{"compound": "(Gd, F)-codoped Pbcn HfO2 with 6.25% of the cations replaced by Gd and 3.12% of the anions by F", "system": "relaxed lattice parameters and positions (zero stress), one Hf30Gd2O62F2 SQS, no configurational averaging", "method": "r²SCAN+rVV10", "effective coordination number of fluorine": 2.9, "average bond length of F [Å]": 2.200}